{"compound": "ω-Nb", "space_group": "P6/mmm", "method": "MACE-MPA-0 (machine-learned potential)", "remark": "without LO-TO splitting", "highest phonon wavenumber at q = 0 (without LO–TO splitting) [cm⁻¹]": 166}
{"compound": "ScBiS₂", "space_group": "C2/c", "method": "DFT (PBEsol)", "d_min(Bi–first shell) [angstrom]": 2.757, "maximum first-shell Bi–neighbour separation r_max [angstrom]": 2.757}
{"compound": "TiPtAg", "space_group": "I4mm", "method": "SCAN+rVV10", "average volume per atom [Å^3/atom]": 15.7}
{"compound": "Ir₅ZnAl₄", "space_group": "P4/mmm", "method": "DFT (LDA)", "DOS within ~0.2 eV of E_F [states/eV per atom]": 0.128}